HISS + one-dimensional multiphonon theory with HSE06 coupling predicts that Co_Si in 4H-SiC (P6₃mc, #186) (at a hexagonal (h) Si lattice site, total spin moment 4 μB in the -1 charge state and 3 μB in the -2 charge state) (remark: the spin is unsure; other routes probably dominate; such values missed their lab check badly, and real capture can be far faster) has a direct multiphonon capture cross-section at 300 K (electron capture at charge -1) of 1.6e-24 cm².
HSE06 + one-dimensional multiphonon theory gives Cr_Si in beta-Si₃N₄ (P6₃/m, #176) (total magnetic moment 3 μB for q = -1 and 4 μB for q = -2) (remark: such values missed their lab check badly, and real capture can be far faster) a direct multiphonon capture cross-section at 300 K (electron capture at charge -1) of 8.2e-21 cm², a direct multiphonon capture cross-section at 150 K (electron capture at charge -1) of 9.2e-22 cm², a direct multiphonon capture cross-section at 450 K (electron capture at charge -1) of 3e-20 cm², a direct multiphonon capture coefficient at 300 K (electron capture at charge -1) of 1.1e-13 cm³/s and an activation energy of the capture cross-section near 300 K (electron capture at charge -1) of 0.08 eV.
DD-r2SCAN + one-dimensional multiphonon theory with HSE06 coupling gives a Hᵢ-Hᵢ pair in monoclinic HfO₂ (N↑ − N↓ equivalent to 1 μB at q = +1 and 0 μB at q = 0, higher-lying local minimum at q = 0) (remark: one charge is never the lowest (negative U); a lower electronic state was found; near or past the s-wave limit, so it only shows fast capture; such values missed their lab check badly, and real capture can be far faster) a direct multiphonon capture cross-section at 300 K (electron capture at charge +1) of 1.5e-12 cm².
r2SCAN + one-dimensional multiphonon theory with HSE06 coupling predicts that Mn on Si's site in diamond cubic Si (Fd-3m) (net spin 2 μB at charge +1 and 3 μB at charge 0) (remark: may be a broken-symmetry spin state; from an extrapolated curve; such values missed their lab check badly, and real capture can be far faster) has a direct multiphonon capture cross-section at 300 K (hole capture at charge 0) of 1.2e-14 cm².